Computed values

At the GGA-PBE level, Al substituting for Ni in PtNiSi2 in Pmn21 (1 in 8) shows an a of 3.553 angstrom, a lattice parameter b of 5.397 angstrom, a c-axis lattice parameter of 5.903 angstrom, an average distance from the dopant site to its 10 nearest neighbors of 2.684 angstrom and a relative change in mean atomic volume of 1.903 %.
According to r2SCAN meta-GGA, triclinic GeS₃SeSn in P1, triclinic has an a of 5.837 angstrom, a lattice parameter b of 5.943 angstrom, a c-axis lattice parameter of 6.271 angstrom, a theoretical density of 3.682 g/cc, an average nearest-neighbor distance of 2.279 angstrom and an avg. distance from Sn to its 4 NNs of 2.454 angstrom.
According to GGA-PBEsol, CoNi2Si6 in P-3m1 has an a of 3.766 angstrom and a c-axis lattice parameter of 9.324 angstrom.
According to DFT-LDA, rhombohedral Ba₃BiNaO₆ in R-3c, rhombohedral has an a of 10.29 angstrom, a c-axis lattice parameter of 12.01 angstrom, a theoretical density of 6.690 g/cc, an average nearest-neighbor distance of 2.284 angstrom and an avg. distance from Bi to its 6 NNs of 2.122 angstrom.
According to GGA-PBE, S_N (next to 3 Ge) in rhombohedral Ge₃Hf₃N₈ in R3, rhombohedral (1 out of 16) has an a of 10.47 angstrom, a c-axis lattice parameter of 6.327 angstrom, an average distance from the dopant site to its 3 nearest neighbors of 2.423 angstrom and a relative change in mean atomic volume of 4.953 %.
At the r2SCAN meta-GGA level, GeSi11 in Pmm2 shows an a of 3.860 angstrom, a lattice parameter b of 11.58 angstrom and a c-axis lattice parameter of 5.451 angstrom.
At the DFT-LDA level, TiPtPd2Si4 in Pm shows an a of 5.294 angstrom, a lattice parameter b of 3.608 angstrom and a c-axis lattice parameter of 6.389 angstrom.
According to GGA-PBE, S_P in CuPt-ordered AsGa₂P in R3m, rhombohedral (14.3% S-doped) has an a of 4.001 angstrom, a c-axis lattice parameter of 19.54 angstrom, an average distance from the dopant site to its 4 nearest neighbors of 2.508 angstrom and a relative change in mean atomic volume of 1.417 %.
At the GGA-PBEsol level, Al substituting for Ge (4-fold site) in Ge5SiN8 in F-43m (1 in 10) shows an a of 8.159 angstrom, an average distance from the dopant site to its 4 nearest neighbors of 1.890 angstrom and a relative change in mean atomic volume of 0.287 %.
At the r2SCAN meta-GGA level, tetragonal CMoTi in I-4m2, tetragonal shows an a of 4.266 angstrom and a c-axis lattice parameter of 8.535 angstrom.
At the GGA-PBEsol level, N_O (site 6 of 8) in monoclinic HfO₈TiZr₂ in Pm, monoclinic (1 out of 16) shows an a of 6.340 angstrom, a lattice parameter b of 3.943 angstrom, a c-axis lattice parameter of 9.553 angstrom, an average distance from the dopant site to its 2 nearest neighbors of 2.031 angstrom and a relative change in mean atomic volume of 0.816 %.
According to DFT-LDA, Ge_Al (next to 4 P) in tetragonal Al₃AsP₂ in I-4m2, tetragonal (1 out of 15) has an a of 3.885 angstrom, a c-axis lattice parameter of 16.53 angstrom, an average distance from the dopant site to its 4 nearest neighbors of 2.380 angstrom and a relative change in mean atomic volume of -0.146 %.
According to PBE+D3(BJ), P_S in Janus PtSSe in P3m1, trigonal (1 out of 9) has an a of 3.679 angstrom, a c-axis lattice parameter of 4.677 angstrom, an average distance from the dopant site to its 3 nearest neighbors of 2.420 angstrom and a relative change in mean atomic volume of -0.745 %.
According to GGA-PBE, a nanosheet of S₄Se₂W₃ has an a of 5.592 angstrom and a distance between the outermost atomic planes of 3.298 angstrom.
At the r2SCAN meta-GGA level, Al_Zn (site 3 of 3) in tetragonal GeN₈Si₃Zn₄ in P-4, tetragonal (1 out of 8) shows an a of 4.474 angstrom, a c-axis lattice parameter of 8.417 angstrom, an average distance from the dopant site to its 4 nearest neighbors of 1.921 angstrom and a relative change in mean atomic volume of 0.187 %.
At the GGA-PBEsol level, Si_Sb (site 3 of 5) in rhombohedral Al₄GaSb₅ in R3m, rhombohedral (1 out of 20) shows an a of 4.331 angstrom, a c-axis lattice parameter of 53.24 angstrom, an average distance from the dopant site to its 4 nearest neighbors of 2.458 angstrom and a relative change in mean atomic volume of -1.276 %.